Computed values

crystal & symmetry & case & theory & remark & result \\
\hline
baddeleyite (ZrO$_2$) & - & C–Ta defect pair (C$_{O}$–Ta$_{Zr}$), charge 0, spin 1/2, on the O site with 4 Zr at a mean 2.21 Å, about C1 symmetry, nucleus: Zr with 6 O at 2.04 to 2.31 Å and 1 C at 2.25 Å, 2.25 Å from the atom with the most spin & HSE06 & not checked against measurements; this charge is never the stable one & ⁹¹Zr quadrupole coupling constant C$_Q$ -25.2 MHz; EFG asymmetry (V$_{xx}$ − V$_{yy}$)/V$_{zz}$ 0.32 \\
HfZrO4 & Pc & F on O's site next to W on Hf's site, polar orthorhombic phase, Hf and Zr in alternate (001) planes, charge -1, spin 1, on the O site with 2 Hf and 1 Zr at a mean 2.11 Å, about C1 symmetry, nucleus: Zr with 7 O at 2.04 to 2.28 Å, 3.39 Å from the atom with the most spin & DD-PBE0 on HSE06 geometries & not checked against measurements & ⁹¹Zr quadrupole coupling constant C$_Q$ 17.7 MHz \\
HfO$_2$ & Pca2$_1$ & Si–Zr defect pair (Si$_{Hf}$–Zr$_{Hf}$), charge +1, spin 1/2, about C1 symmetry, nucleus: Zr with 7 O at 2.00 to 2.71 Å, part of the defect, 2.71 Å from the atom with the most spin & HSE06 & the electron may be partly the host's own & ⁹¹Zr quadrupole coupling constant C$_Q$ -50.3 MHz; EFG asymmetry (V$_{xx}$ − V$_{yy}$)/V$_{zz}$ 0.44; N↑ − N↓ in the atom's Voronoi cell -0.002 electrons; s contribution to the site's PAW-sphere spin magnetisation -0.001 electrons; d-orbital spin population in the atom's PAW sphere -0.002 electrons \\